Computed values

wurtzite GaN (P63mc), Nb on Ga's site, charge +2, atom: N with 1 Nb at 1.95 Å and 3 Ga at 2.03 Å, 1.9 Å from the defect by r2SCAN ΔSCF (remark: such values missed their lab check) → N 1s core-level shift (CLS) referenced to the ideal bulk crystal 1.25 eV, initial-state contribution to the N 1s core-level shift relative to the perfect crystal 1.39 eV, screening contribution to the N 1s binding-energy shift with respect to the pristine crystal -0.14 eV
an O vacancy near the interface of Al2O3 on Ge(001), 3.5 Å into the amorphous Al2O3 from interface 1, the upper (001) face of Ge against Al2O3, at a site bonded to 3 Al by HSE06 (remark: one site in one model; a metastable level; this method missed its lab check) → +1/0 trap level above the germanium valence band edge 0.60 eV, E$_C$ − E$_t$ (+1/0, Ge) 0.06 eV, trap energy E$_T$ − E$_V$ for the +1/0 transition, with respect to the a-Al$_2$O$_3$ valence band 2.87 eV, thermodynamic transition level (+1/0), energy below the conduction band minimum of amorphous Al$_2$O$_3$ 2.56 eV
m-ZrO$_2$(-111) with 4.5 bridging OH nm⁻², after Br substitution of 0.8 OH nm⁻², cell area 1.33 nm² by r2SCAN+rVV10 → change in vacuum level on surface modification, aligned to the potential in the slab interior 0.39 eV
NiCl2(10-14), ligand transfer Cl* + CF3COOH → CF3COO* + HCl, which hands CF3COO to a top Ni atom (originally bonded to 5 Cl), 1.44 nm² cell by HSE06-D3(BJ)//r2SCAN+rVV10 (remark: r2SCAN+rVV10 missed its lab check on barriers; a lower path may exist) → activation energy from the adsorbed state 1.08 eV, transition state energy with respect to the separated reactants 0.23 eV, backward barrier from the adsorbed product state 0.06 eV, E$_a$,overall (largest rise from any state to a later one, incl. desorption) 1.45 eV
clean Cu(111), inhibitor layer of imidazole (bound by imidazole → C3H3N2* + ½ H2), inhibitor coverage 0.7 nm⁻² (molecules), 1.48 nm² cell by r2SCAN+rVV10 → work function Φ 4.08 eV
CH2NH adsorbed on Al/Sc-terminated Al3Sc(111) by r2SCAN+rVV10//rev-vdW-DF2 (remark: the same calculation in rev-vdW-DF2 missed its lab check) → E$_{ad}$ (negative = bound) -2.31 eV, ΔE$_{form}$ with CH$_4$, NH$_3$ and H$_2$ gases as the energy reference 0.37 eV
low-density amorphous InGaZnO$_4$ (5.24 g/cm³), O atom (bonded to 3 In and 1 Ga; 2.76 Å from the defect) at an O vacancy holding two H (charge +2; as one H on metal and a hydroxyl; the missing O was bonded to 2 Ga and 1 Zn; nearest metals Ga at 1.9 Å, Ga at 1.9 Å, Zn at 2.6 Å, In at 3.6 Å and Ga at 3.8 Å) by LAK on r2SCAN geometries (remark: such values missed their lab check; a learned potential made the glass) → oxygen-17 quadrupolar coupling C_Q -2.36 MHz
a rearranged form of fluorinated monoclinic HfO2(-111), with F, after replacing 0.8 O per nm² by 2 F each, 1.31 nm² cell by r2SCAN+rVV10 (remark: a rebuilt layer, which a real surface needn't reach) → mean atoms-in-molecules (AIM) charge by Bader partitioning for added F with Hf coordination number 3 -0.75 e, mean F-Hf bond distance for added F coordinated to 3 Hf 2.302 Å
initially bare AlN(10-10), after adsorbing 13.0 Cl per nm², 0.93 nm² cell by HSE06//r2SCAN+rVV10 (remark: a rebuilt layer, which a real surface needn't reach) → change in vacuum level on surface modification, aligned to the potential in the slab interior 2.59 eV
cristobalite-like GeSe2 (I-42d), C on Ge's site by r2SCAN+rVV10 with HSE06 band edges (remark: the carriers may be the host's own) → zero-phonon line for hole capture in charge state -2 1.78 eV, d$_{FC}$ (hole capture, initial charge state -2) 0.49 eV, average phonon energy for hole capture in charge state -2 16 meV, classical barrier ΔE$_b$ for non-radiative hole capture in the -2 charge state 0.83 eV, emission linewidth at 300 K for hole capture by the -2 charge state 0.38 eV
Fd-3m Si_(1−x)Sn_x with x = 1.56% (7.7×10²⁰ substitutional Sn atoms per cm³), neutral dopants arranged periodically, cell fixed to the undoped r2SCAN cell by r2SCAN (remark: not checked against measurements) → calculated strain-induced band-gap shift (dopant lattice strain only) 0.016 eV
Mo2N (I41/amd), randomly placed O atoms on N sites, 12.0 per 100 lattice sites, or 36% of the N sites by PBEsol (remark: the perfect host distorts too; even the perfect host changes shape in PBEsol, so it may not keep this structure; a cell changed shape, which a film might not allow) → density 9.64 g/cc, volume change relative to the perfect crystal with the same number of lattice sites (uncertainty at least 0.5 percentage points) -0.3 %